At the PBE level, Ba3ZrTi2O9 (#38) ((100)-plane biaxial strain: +2%) shows a unit cell dimension a of 11.96 Å, a unit-cell edge length b of 6.026 Å, a cell length c of 6.080 Å, a D_calc of 5.630 g/cc, a mean nearest-neighbour (NN) spacing of 2.111 Å and a minimum first-shell distance around Ba of 2.776 Å.
According to r2SCAN+D3(BJ), BaMg4Si3 (#123) has a density of states N(E) averaged over approximately E_F ± 0.2 eV of 0.109 states/eV per atom.